Relaxed structures from a DFT study of interstitial H near the interface of Al2O3 on Al0.25Ga0.75N(0001)

They can include metastable forms and reference structures, such as a clean host or a free molecule. Learned potentials proposed many of the starting structures, and made any amorphous part.

A periodic cell (Al71Ga56H5N75O79, charge +1), relaxed in r2SCAN:
286
Lattice="11.4785 0 0 -0.4415 11.47 0 -0.3357 -0.4538 23.5157" pbc="T T T"
N 3.486 0.88 0.013
N 5.58 3.161 0.036
N 8.716 2.392 0.145
N 2.517 3.99 0.108
N 10.941 4.79 0.104
N 7.842 5.487 0.064
N 0.795 10.086 0.06
N 0.347 1.676 0.189
N 4.706 6.279 0.212
N 6.917 8.588 0.185
N 6.531 0.153 0.314
N 1.723 7.076 0.266
N 10.033 7.838 0.325
N 3.941 9.325 0.25
N 9.108 10.916 0.326
Al 5.17 1.444 0.715
Ga 2.171 2.168 0.705
Ga 10.468 3.002 0.735
Ga 7.347 3.711 0.673
Ga 4.311 4.434 0.722
Ga 2.556 10.619 0.748
Ga 1.209 5.248 0.785
Ga 9.568 5.994 0.8
Ga 6.548 6.758 0.756
Al 3.469 7.575 0.816
Ga 0.345 8.35 0.843
Ga 10.949 11.333 0.797
Al 8.278 0.713 0.872
Ga 8.663 9.089 0.891
Al 5.659 9.828 0.853
N 5.165 1.378 2.668
N 2.141 2.157 2.69
N 10.508 2.964 2.696
N 7.394 3.721 2.684
N 4.296 4.439 2.701
N 1.23 5.299 2.747
N 6.515 6.785 2.729
N 3.388 7.544 2.72
N 5.651 9.88 2.748
N 2.543 10.66 2.718
N 10.94 11.365 2.744
N 8.232 0.676 2.755
N 9.604 6.009 2.761
N 0.387 8.301 2.79
N 8.718 9.085 2.813
Ga 4.732 6.221 3.165
Al 6.498 0.174 3.334
Al 3.435 0.926 3.325
Ga 0.353 1.691 3.342
Ga 8.731 2.467 3.344
Ga 5.644 3.17 3.295
Ga 2.519 3.959 3.315
Ga 3.855 9.363 3.333
Ga 10.94 4.739 3.368
Ga 7.831 5.491 3.351
Al 1.667 7.037 3.364
Ga 10.062 7.801 3.374
Ga 6.953 8.576 3.393
Ga 0.797 10.111 3.39
Ga 9.157 10.889 3.384
H 5.012 7.361 4.84
N 6.516 0.179 5.238
N 3.404 0.904 5.247
N 0.311 1.725 5.305
N 8.781 2.473 5.308
N 5.649 3.231 5.262
N 2.539 3.992 5.276
N 10.928 4.7 5.333
N 7.828 5.535 5.312
N 4.828 6.449 5.285
N 1.636 7.035 5.27
N 10.023 7.838 5.329
N 3.831 9.378 5.299
N 0.822 10.129 5.34
N 9.17 10.841 5.34
N 6.984 8.557 5.357
Ga 8.285 0.679 5.926
Ga 5.175 1.426 5.899
Ga 2.088 2.187 5.941
Al 10.502 2.955 5.946
Ga 7.429 3.729 5.921
Ga 4.293 4.424 5.888
Ga 9.624 6.022 5.924
Ga 0.319 8.34 5.94
Al 8.736 9.096 5.931
Ga 5.63 9.876 5.927
Al 2.544 10.645 5.923
Ga 11.386 -0.078 5.96
Ga 1.206 5.255 5.955
Al 6.635 6.806 5.973
Ga 3.303 7.64 5.995
N 5.161 1.459 7.846
N 4.277 4.525 7.798
N 6.55 6.812 7.826
N 8.754 9.103 7.825
N 2.569 10.616 7.822
N -0.055 -0.044 7.916
N 8.286 0.709 7.883
N 2.063 2.241 7.914
N 10.5 2.908 7.856
N 7.444 3.704 7.87
N 1.252 5.234 7.924
N 9.624 6.016 7.865
N 3.42 7.634 7.901
N 0.346 8.322 7.887
N 5.584 9.881 7.868
Ga 5.638 3.244 8.442
Ga 4.766 6.318 8.427
Ga 6.504 0.203 8.509
Ga 3.397 0.932 8.514
Al 0.333 1.695 8.546
Al 8.754 2.448 8.469
Al 2.572 3.982 8.48
Ga 10.908 4.719 8.515
Ga 7.858 5.518 8.494
Ga 1.659 7.057 8.537
Ga 10.056 7.799 8.518
Ga 6.971 8.637 8.462
Al 3.856 9.398 8.492
Ga 0.807 10.103 8.543
Ga 9.198 10.89 8.507
N 8.78 2.47 10.35
N 4.77 6.286 10.335
N 5.604 3.281 10.37
N 2.662 3.989 10.383
N 7.818 5.538 10.43
N 6.941 8.705 10.386
N 3.857 9.423 10.378
N 9.217 10.888 10.449
N 6.46 0.214 10.466
N 3.369 0.898 10.479
N 0.307 1.688 10.491
N 10.881 4.7 10.482
N 1.692 7.035 10.495
N 10.063 7.764 10.46
N 0.852 10.051 10.503
Ga 7.409 3.716 10.927
Ga 1.239 5.203 10.901
Ga 5.124 1.522 11.035
Al 4.387 4.57 10.995
Ga 6.508 6.868 10.971
Ga 3.496 7.606 10.987
Ga 8.751 9.114 11.016
Al 5.598 9.916 11.003
Ga 8.282 0.688 11.072
Ga 2.087 2.237 11.072
Al 10.461 2.933 11.053
Al 2.553 10.608 11.12
Ga -0.058 -0.178 11.193
Ga 9.547 6.013 11.189
Ga 0.338 8.266 11.161
H 8.31 0.685 12.605
O 4.752 4.772 12.748
O 1.175 4.995 12.725
O 6.605 7.343 12.733
O 5.343 9.909 12.739
O 4.734 2.034 12.847
O 7.339 3.362 12.754
O 3.879 7.478 12.783
O 9.073 8.959 12.832
O 10.409 2.979 12.874
O 2.594 10.789 12.911
O 1.872 2.432 12.986
O 9.009 6.105 13.012
O -0.242 10.728 12.991
O 0.237 7.877 13.053
Al 5.694 3.392 13.632
Al 8.163 7.644 13.569
Al 0.513 3.573 13.679
Al 5.328 8.292 13.707
Al 8.764 2.848 13.755
Al 3.994 6.031 13.81
Al 0.843 6.377 13.793
Al 4.17 10.736 13.839
Al 3.317 2.175 13.99
Al 10.578 9.192 13.962
Al 1.143 11.16 14.192
O 8.691 1.277 14.625
O -0.357 5.342 14.595
O 2.411 6.173 14.66
O 5.547 0.405 14.817
O 4.144 3.554 14.838
Al 9.341 5.698 14.802
O 6.97 8.561 14.762
O 5.108 6.773 14.923
O 4.244 9.305 14.869
O 3.099 0.695 14.996
O 9.61 7.597 14.989
O 0.441 0.805 15.062
O 6.689 2.914 15.088
O 9.033 3.948 15.059
O 0.752 9.651 15.123
O 9.478 10.192 15.126
Al 10.169 0.446 15.265
Al 7.047 1.087 15.442
O 0.873 3.355 15.408
O 7.53 5.851 15.521
Al 8.003 9.547 15.854
Al 6.515 7.232 16.017
Al 7.501 4.139 16.182
Al -0.109 4.742 16.336
Al 4.513 0.759 16.356
Al 2.357 6.357 16.429
O 7.266 11.014 16.418
Al 0.556 1.93 16.557
Al 4.347 3.872 16.582
Al 4.033 9.033 16.56
O 2.518 8.105 16.741
O 10.312 1.282 16.787
O 9.751 5.689 16.819
Al 0.993 9.117 16.776
O 0.737 6.152 16.876
Al 9.654 7.472 16.909
O 6.148 1.346 17.042
O 7.991 8.167 16.986
O 3.812 2.275 17.122
O 5.928 4.432 17.222
O 5.313 7.949 17.226
O 3.264 5.118 17.298
O 10.81 8.78 17.301
O 3.951 10.665 17.299
O -0.205 3.413 17.555
O 8.485 3.704 17.67
Al 7.156 0.296 17.94
O 1.517 1.33 18
Al 9.605 2.385 17.955
O 1.571 9.81 18.366
Al 9.076 5.249 18.557
O 8.481 1.11 18.659
Al 3.252 2.23 18.798
O 9.724 7.115 18.866
Al 5.064 7.58 18.944
Al 5.885 4.545 19.039
Al 10.273 9.209 18.973
Al 1.517 -0.084 19.103
O 5.896 10.707 19.093
O 2.102 3.591 19.222
Al 2.92 5.222 19.243
O 8.678 10.019 19.213
Al 4.081 10.571 19.214
O -0.635 10.923 19.179
Al 0.273 3.359 19.336
O 4.645 5.917 19.313
O 3.742 8.73 19.273
O 1.681 6.562 19.359
O 3.396 0.528 19.475
O 10.553 2.06 19.483
O 4.784 3.189 19.521
O 10.635 4.839 19.508
Al 1.942 8.366 19.524
Al 9.843 0.389 19.562
O 7.519 5.125 19.572
Al -0.184 6.575 19.693
Al 7.102 9.602 19.72
O 6.491 8.007 19.809
O 0.115 8.431 19.954
O 1.576 -0.346 21.021
O 6.703 1.977 21.212
O 0.533 3.514 21.219
O 3.031 5.04 21.179
O 3.982 10.53 21.195
O 9.29 0.522 21.292
O 2.042 8.583 21.348
O 3.402 2.201 21.431
Al 5.218 2.841 21.389
O 5.783 4.666 21.429
Al 3.178 0.374 21.539
O 8.918 3.759 21.467
Al 7.58 5.039 21.498
O 10.816 6.287 21.461
O 7.223 9.672 21.496
O 8.01 6.834 21.606
O 4.816 7.55 21.606
O 10.012 9.191 21.622
Al 0.465 9.512 21.62
Al 2.227 3.547 21.734
Al 10.579 4.46 21.692
Al 6.618 7.987 21.745
Al 8.323 2.028 21.757
Al 4.461 5.804 21.844
Al 3.665 8.919 21.893
Al 9.62 7.454 22.01
Al 8.738 10.389 22.02
H 0.003 1.198 22.682
H 6.225 -0.322 22.803
H 1.343 6.645 22.761

A periodic cell (Al71Ga56H5N75O79, charge +1), relaxed in r2SCAN:
286
Lattice="11.4785 0 0 -0.4415 11.47 0 -0.3357 -0.4538 23.5157" pbc="T T T"
N 3.491 0.88 0.012
N 5.587 3.161 0.025
N 8.726 2.392 0.142
N 2.526 3.992 0.108
N 10.954 4.791 0.106
N 7.854 5.484 0.055
N 0.801 10.086 0.061
N 0.355 1.677 0.19
N 4.718 6.28 0.203
N 6.925 8.591 0.176
N 6.539 0.153 0.309
N 1.737 7.077 0.281
N 10.042 7.839 0.327
N 3.947 9.322 0.254
N 9.115 10.917 0.325
Al 5.178 1.445 0.71
Ga 2.18 2.173 0.706
Ga 10.476 3.003 0.735
Ga 7.354 3.71 0.668
Ga 4.324 4.437 0.726
Ga 6.56 6.758 0.744
Ga 2.563 10.62 0.748
Ga 1.222 5.248 0.792
Ga 9.577 5.992 0.797
Al 3.49 7.567 0.831
Ga 0.354 8.35 0.843
Al 5.667 9.829 0.848
Ga 10.955 11.335 0.796
Al 8.285 0.715 0.87
Ga 8.668 9.09 0.889
N 5.172 1.373 2.66
N 2.149 2.164 2.689
N 10.517 2.968 2.697
N 7.402 3.717 2.677
N 4.318 4.447 2.687
N 6.555 6.792 2.703
N 3.417 7.538 2.74
N 5.656 9.88 2.743
N 2.549 10.662 2.72
N 10.945 11.368 2.746
N 8.238 0.677 2.753
N 1.246 5.304 2.759
N 9.62 6.006 2.758
N 0.397 8.303 2.794
N 8.722 9.088 2.811
Ga 4.799 6.231 3.211
Al 6.503 0.172 3.329
Al 3.441 0.933 3.317
Ga 0.362 1.695 3.341
Ga 8.739 2.468 3.341
Ga 5.649 3.165 3.294
Ga 2.549 3.967 3.321
Ga 7.846 5.487 3.34
Ga 3.867 9.359 3.321
Ga 10.955 4.741 3.37
Al 1.687 7.044 3.357
Ga 10.063 7.801 3.361
Ga 6.951 8.572 3.387
Ga 0.803 10.116 3.386
Ga 9.161 10.889 3.382
N 6.524 0.159 5.235
N 3.4 0.933 5.241
N 4.903 6.133 5.2
N 0.308 1.725 5.306
N 8.79 2.471 5.305
N 5.675 3.157 5.259
N 2.546 3.987 5.286
N 10.936 4.71 5.338
N 7.808 5.535 5.302
H 3.957 6.494 5.28
N 1.646 7.056 5.279
N 10.002 7.834 5.321
N 6.966 8.553 5.346
N 3.82 9.458 5.293
N 0.817 10.133 5.345
N 9.164 10.834 5.34
Ga 8.285 0.68 5.922
Ga 5.187 1.399 5.902
Ga 2.081 2.205 5.941
Al 10.504 2.959 5.944
Ga 7.426 3.72 5.911
Ga 4.341 4.369 5.895
Ga 9.601 6.016 5.918
Al 6.557 6.804 5.909
Ga 0.264 8.355 5.939
Al 8.713 9.089 5.925
Ga 5.639 9.87 5.927
Al 2.52 10.717 5.925
Ga 11.371 -0.071 5.96
Ga 1.222 5.25 5.964
Ga 3.1 7.94 6.103
N 4.266 4.492 7.82
N 6.517 6.81 7.784
N 8.74 9.099 7.821
N 2.56 10.617 7.824
N -0.066 -0.046 7.918
N 8.281 0.708 7.881
N 5.156 1.444 7.851
N 2.051 2.236 7.919
N 10.495 2.908 7.856
N 7.436 3.7 7.864
N 1.247 5.233 7.932
N 9.609 6.015 7.86
N 3.403 7.656 7.923
N 0.334 8.322 7.885
N 5.576 9.879 7.869
Ga 5.633 3.231 8.449
Ga 4.753 6.294 8.405
Ga 6.503 0.2 8.513
Ga 3.39 0.938 8.523
Al 0.324 1.693 8.549
Al 8.747 2.449 8.466
Al 2.566 3.972 8.488
Ga 10.894 4.719 8.513
Ga 7.832 5.521 8.47
Ga 10.038 7.795 8.516
Ga 6.954 8.621 8.451
Al 3.859 9.424 8.524
Ga 0.795 10.105 8.548
Ga 9.187 10.886 8.505
Ga 1.631 7.047 8.558
N 8.774 2.469 10.348
N 4.755 6.287 10.32
N 5.6 3.275 10.377
N 2.65 3.986 10.391
N 7.804 5.54 10.414
N 6.931 8.7 10.378
N 3.851 9.428 10.396
N 9.209 10.884 10.448
N 6.456 0.21 10.47
N 3.362 0.897 10.486
N 0.299 1.685 10.494
N 10.87 4.7 10.48
N 1.682 7.034 10.504
N 10.055 7.762 10.457
N 0.845 10.049 10.506
Ga 7.403 3.717 10.924
Ga 1.228 5.198 10.906
Ga 5.119 1.52 11.043
Al 4.379 4.567 10.989
Ga 6.495 6.866 10.965
Ga 3.489 7.603 10.99
Ga 8.741 9.11 11.013
Al 5.598 9.915 11.012
Ga 8.278 0.689 11.073
Ga 2.078 2.235 11.079
Al 10.453 2.932 11.054
Al 2.543 10.61 11.131
Ga -0.068 -0.179 11.196
Ga 9.533 6.011 11.182
Ga 0.326 8.266 11.168
H 8.312 0.686 12.605
O 4.748 4.773 12.742
O 1.169 4.995 12.728
O 6.598 7.342 12.727
O 5.343 9.907 12.745
O 7.336 3.365 12.752
O 3.875 7.474 12.783
O 9.066 8.957 12.829
O 4.728 2.034 12.853
O 10.404 2.978 12.874
O 2.589 10.787 12.919
O 1.866 2.431 12.991
O 9.003 6.103 13.008
O -0.246 10.725 12.991
O 0.231 7.876 13.055
Al 5.691 3.395 13.631
Al 8.157 7.641 13.566
Al 0.506 3.572 13.681
Al 5.324 8.287 13.71
Al 8.759 2.848 13.756
Al 3.99 6.026 13.811
Al 0.838 6.376 13.796
Al 4.167 10.733 13.844
Al 3.312 2.179 13.997
Al 10.572 9.19 13.964
Al 1.139 11.161 14.196
O 8.687 1.277 14.625
O -0.362 5.339 14.595
O 2.407 6.173 14.661
O 5.543 0.404 14.82
O 4.141 3.563 14.838
Al 9.337 5.697 14.801
O 6.967 8.557 14.76
O 5.106 6.769 14.922
O 4.241 9.301 14.872
O 3.094 0.699 15.002
O 9.608 7.597 14.986
O 0.435 0.805 15.06
O 6.685 2.914 15.087
O 9.03 3.946 15.06
O 0.748 9.651 15.123
O 9.472 10.191 15.125
Al 10.164 0.445 15.266
Al 7.044 1.087 15.442
O 0.872 3.354 15.409
O 7.528 5.849 15.518
Al 7.999 9.545 15.854
Al 6.513 7.228 16.018
Al 7.5 4.138 16.184
Al -0.111 4.741 16.337
Al 4.511 0.76 16.36
Al 2.355 6.358 16.43
O 7.263 11.013 16.418
Al 0.555 1.929 16.557
Al 4.349 3.876 16.585
Al 4.032 9.032 16.564
O 2.516 8.105 16.741
O 10.31 1.281 16.788
O 9.749 5.69 16.817
Al 0.992 9.118 16.776
O 0.735 6.152 16.874
Al 9.653 7.473 16.91
O 6.148 1.348 17.043
O 7.99 8.165 16.984
O 3.813 2.278 17.124
O 5.93 4.434 17.225
O 5.312 7.946 17.225
O 3.266 5.122 17.298
O 10.809 8.781 17.299
O 3.952 10.665 17.3
O -0.206 3.412 17.553
O 8.486 3.704 17.67
Al 7.156 0.298 17.941
O 1.517 1.328 17.997
Al 9.606 2.386 17.956
O 1.572 9.81 18.365
Al 9.079 5.249 18.557
O 8.483 1.11 18.659
Al 3.262 2.233 18.803
O 9.727 7.116 18.865
Al 5.067 7.58 18.945
Al 5.889 4.545 19.046
Al 10.277 9.209 18.973
Al 1.52 -0.083 19.102
O 5.898 10.707 19.092
O 2.105 3.592 19.218
Al 2.922 5.223 19.243
O 8.681 10.019 19.207
Al 4.083 10.571 19.215
O -0.632 10.922 19.18
Al 0.276 3.359 19.335
O 4.648 5.917 19.314
O 3.744 8.73 19.268
O 1.685 6.563 19.356
O 3.399 0.528 19.474
O 10.555 2.06 19.483
O 4.789 3.187 19.522
O 10.641 4.84 19.504
Al 1.946 8.367 19.523
Al 9.846 0.389 19.561
O 7.525 5.125 19.572
Al -0.18 6.575 19.692
Al 7.106 9.603 19.717
O 6.497 8.007 19.804
O 0.119 8.431 19.953
O 1.58 -0.347 21.021
O 6.714 1.98 21.207
O 0.54 3.514 21.217
O 3.034 5.04 21.176
O 3.984 10.528 21.195
O 9.297 0.521 21.29
O 2.045 8.582 21.348
O 3.405 2.2 21.428
Al 5.226 2.84 21.395
O 5.791 4.667 21.422
Al 3.181 0.374 21.539
O 8.93 3.759 21.465
Al 7.589 5.039 21.498
O 10.823 6.287 21.461
O 7.229 9.675 21.491
O 8.017 6.836 21.604
O 4.821 7.553 21.6
O 10.018 9.191 21.622
Al 0.469 9.513 21.619
Al 2.233 3.549 21.735
Al 10.588 4.461 21.695
Al 6.624 7.989 21.741
Al 8.333 2.029 21.754
Al 4.467 5.806 21.838
Al 3.668 8.917 21.897
Al 9.627 7.454 22.01
Al 8.743 10.389 22.019
H 0.011 1.199 22.683
H 6.235 -0.322 22.798
H 1.366 6.648 22.775

A periodic cell (Al71Ga56H5N75O79, charge +1), relaxed in r2SCAN:
286
Lattice="11.4785 0 0 -0.4415 11.47 0 -0.3357 -0.4538 23.5157" pbc="T T T"
N 3.492 0.875 0.006
N 5.58 3.17 0.036
N 8.718 2.395 0.145
N 2.526 3.994 0.12
N 10.939 4.794 0.1
N 7.838 5.492 0.066
N 0.798 10.088 0.061
N 0.344 1.676 0.18
N 4.709 6.288 0.197
N 6.917 8.589 0.184
N 6.532 0.158 0.312
N 1.73 7.081 0.272
N 10.036 7.841 0.326
N 3.944 9.322 0.253
N 9.108 10.917 0.326
Al 5.174 1.452 0.713
Ga 2.174 2.158 0.672
Ga 10.467 3.006 0.73
Ga 7.348 3.716 0.675
Ga 4.332 4.461 0.737
Ga 2.563 10.615 0.749
Ga 1.206 5.257 0.771
Ga 9.564 5.999 0.799
Ga 6.537 6.761 0.77
Al 3.483 7.568 0.837
Ga 0.347 8.351 0.843
Ga 10.949 11.332 0.793
Al 8.278 0.716 0.871
Ga 8.661 9.089 0.892
Al 5.662 9.831 0.853
N 5.166 1.388 2.667
N 2.138 2.133 2.668
N 10.51 2.968 2.694
N 7.395 3.723 2.683
N 4.317 4.48 2.711
N 1.234 5.292 2.743
N 6.516 6.794 2.733
N 3.389 7.549 2.733
N 5.653 9.887 2.744
N 2.548 10.66 2.719
N 10.94 11.366 2.744
N 8.233 0.68 2.754
N 9.607 6.011 2.761
N 0.386 8.302 2.791
N 8.717 9.088 2.813
Ga 2.539 3.926 3.179
Al 6.498 0.177 3.331
Al 3.443 0.92 3.314
Ga 0.347 1.69 3.329
Ga 8.729 2.47 3.341
Ga 5.642 3.184 3.303
Ga 7.826 5.498 3.348
Ga 4.752 6.279 3.337
Ga 3.865 9.356 3.339
Ga 10.939 4.743 3.364
Al 1.669 7.043 3.359
Ga 10.059 7.805 3.374
Ga 6.946 8.577 3.397
Ga 0.802 10.113 3.384
Ga 9.154 10.888 3.381
H 2.704 5.071 4.922
N 6.516 0.174 5.235
N 3.399 0.925 5.245
N 2.584 4.098 5.238
N 0.318 1.745 5.298
N 8.787 2.467 5.305
N 5.671 3.196 5.27
N 10.891 4.705 5.336
N 7.796 5.543 5.307
N 4.789 6.308 5.308
N 1.654 7.015 5.275
N 10.031 7.841 5.33
N 3.832 9.387 5.296
N 0.825 10.135 5.336
N 9.173 10.844 5.339
N 6.987 8.565 5.352
Ga 8.28 0.676 5.924
Ga 5.188 1.423 5.906
Ga 7.438 3.727 5.918
Ga 4.447 4.498 5.944
Ga 9.572 6.04 5.922
Al 6.529 6.816 5.907
Ga 3.425 7.586 5.926
Ga 0.337 8.343 5.934
Al 8.732 9.091 5.928
Ga 5.631 9.865 5.914
Al 2.549 10.633 5.921
Ga 11.382 -0.082 5.957
Ga 2.073 2.133 5.961
Al 10.49 2.957 5.951
Ga 1.072 5.317 6.047
N 4.28 4.497 7.847
N 6.532 6.812 7.794
N 8.755 9.103 7.823
N 2.568 10.619 7.819
N -0.054 -0.038 7.912
N 8.285 0.708 7.882
N 5.163 1.45 7.851
N 2.063 2.252 7.898
N 10.497 2.91 7.859
N 7.443 3.702 7.871
N 9.615 6.017 7.864
N 3.43 7.628 7.871
N 0.348 8.323 7.881
N 5.584 9.878 7.86
N 1.237 5.234 7.958
Ga 4.764 6.315 8.43
Ga 6.965 8.624 8.445
Ga 6.505 0.191 8.508
Ga 3.405 0.928 8.517
Al 0.326 1.698 8.55
Al 8.748 2.447 8.472
Ga 5.643 3.229 8.462
Al 2.578 3.983 8.492
Ga 10.88 4.719 8.541
Ga 7.836 5.529 8.477
Ga 1.679 7.076 8.531
Ga 10.056 7.8 8.513
Al 3.857 9.387 8.475
Ga 0.808 10.104 8.539
Ga 9.195 10.888 8.504
N 4.768 6.285 10.34
N 8.78 2.468 10.353
N 5.608 3.274 10.386
N 2.655 3.986 10.39
N 7.813 5.54 10.421
N 6.94 8.702 10.376
N 3.855 9.421 10.368
N 9.217 10.888 10.447
N 6.461 0.209 10.465
N 3.366 0.9 10.478
N 0.308 1.69 10.49
N 10.874 4.7 10.494
N 1.694 7.037 10.49
N 10.064 7.763 10.456
N 0.851 10.051 10.499
Ga 7.412 3.719 10.931
Ga 1.236 5.207 10.902
Ga 5.126 1.516 11.042
Al 4.388 4.568 10.997
Ga 6.506 6.869 10.969
Ga 3.498 7.607 10.988
Ga 8.748 9.112 11.01
Al 5.597 9.911 10.997
Ga 8.281 0.685 11.073
Ga 2.086 2.237 11.081
Al 10.459 2.93 11.061
Al 2.553 10.605 11.116
Ga -0.059 -0.18 11.192
Ga 9.538 6.017 11.188
Ga 0.338 8.265 11.158
H 8.311 0.681 12.606
O 1.175 4.997 12.726
O 6.604 7.346 12.731
O 5.339 9.907 12.734
O 7.342 3.365 12.757
O 4.75 4.77 12.751
O 3.877 7.48 12.785
O 9.073 8.959 12.827
O 4.733 2.03 12.852
O 10.41 2.976 12.879
O 2.594 10.789 12.907
O 1.871 2.432 12.991
O 9.006 6.105 13.012
O -0.241 10.729 12.989
O 0.238 7.877 13.05
Al 5.695 3.391 13.634
Al 8.162 7.646 13.568
Al 0.512 3.577 13.683
Al 5.328 8.293 13.706
Al 8.764 2.848 13.76
Al 3.994 6.032 13.81
Al 0.843 6.378 13.794
Al 4.17 10.737 13.838
Al 3.317 2.174 13.995
Al 10.578 9.192 13.959
Al 1.144 11.159 14.191
O 8.693 1.276 14.625
O -0.356 5.34 14.594
O 2.412 6.173 14.66
O 5.55 0.404 14.818
O 4.146 3.552 14.841
Al 9.34 5.699 14.802
O 6.971 8.562 14.761
O 5.109 6.774 14.922
O 4.246 9.306 14.869
O 3.101 0.692 14.996
O 9.611 7.597 14.987
O 0.443 0.803 15.064
O 6.691 2.913 15.089
O 9.035 3.948 15.063
O 0.752 9.649 15.12
O 9.479 10.192 15.124
Al 10.17 0.446 15.266
Al 7.049 1.086 15.443
O 0.874 3.355 15.411
O 7.53 5.851 15.523
Al 8.005 9.547 15.854
Al 6.516 7.232 16.017
Al 7.502 4.139 16.186
Al -0.109 4.742 16.337
Al 4.516 0.758 16.357
Al 2.358 6.358 16.429
O 7.27 11.015 16.42
Al 0.558 1.93 16.558
Al 4.349 3.871 16.586
Al 4.034 9.033 16.56
O 2.519 8.106 16.739
O 10.313 1.284 16.788
O 9.752 5.69 16.819
Al 0.994 9.118 16.774
O 0.738 6.153 16.874
Al 9.655 7.473 16.909
O 6.15 1.346 17.043
O 7.993 8.168 16.985
O 3.813 2.274 17.124
O 5.93 4.431 17.226
O 5.314 7.948 17.225
O 3.266 5.119 17.298
O 10.811 8.781 17.3
O 3.953 10.665 17.3
O -0.204 3.414 17.557
O 8.487 3.705 17.673
Al 7.159 0.297 17.942
O 1.518 1.33 18
Al 9.608 2.387 17.957
O 1.571 9.811 18.364
Al 9.077 5.25 18.56
O 8.484 1.112 18.66
Al 3.257 2.232 18.8
O 9.727 7.115 18.866
Al 5.067 7.58 18.945
Al 5.887 4.546 19.046
Al 10.276 9.211 18.972
Al 1.519 -0.084 19.102
O 5.899 10.706 19.092
O 2.103 3.592 19.219
Al 2.921 5.223 19.242
O 8.68 10.02 19.212
Al 4.084 10.57 19.214
O -0.634 10.925 19.179
Al 0.277 3.359 19.338
O 4.645 5.918 19.314
O 3.743 8.73 19.267
O 1.682 6.563 19.358
O 3.4 0.528 19.477
O 10.556 2.061 19.486
O 4.784 3.189 19.523
O 10.637 4.838 19.514
Al 1.945 8.367 19.523
Al 9.845 0.39 19.564
O 7.521 5.127 19.573
Al -0.182 6.577 19.695
Al 7.105 9.601 19.72
O 6.496 8.006 19.806
O 0.117 8.434 19.953
O 1.579 -0.346 21.02
O 6.701 1.975 21.214
O 0.539 3.516 21.223
O 3.032 5.041 21.177
O 3.985 10.526 21.192
O 9.291 0.523 21.292
O 2.044 8.583 21.348
O 3.401 2.202 21.433
Al 5.218 2.844 21.395
O 5.786 4.667 21.423
Al 3.183 0.372 21.532
O 8.918 3.76 21.467
Al 7.58 5.042 21.502
O 10.819 6.291 21.462
O 7.225 9.673 21.495
O 8.013 6.837 21.607
O 4.819 7.555 21.598
O 10.015 9.193 21.623
Al 0.467 9.513 21.619
Al 2.233 3.552 21.741
Al 10.579 4.463 21.685
Al 6.62 7.988 21.748
Al 8.322 2.029 21.757
Al 4.464 5.81 21.837
Al 3.667 8.918 21.898
Al 9.623 7.456 22.011
Al 8.738 10.39 22.02
H -0.012 1.196 22.674
H 6.225 -0.316 22.801
H 1.362 6.658 22.767
